Computed values

Mg2ScZn in P4mm, No. 99 was studied in r2SCAN meta-GGA, where its enthalpy of formation equals -0.15 eV atom⁻¹.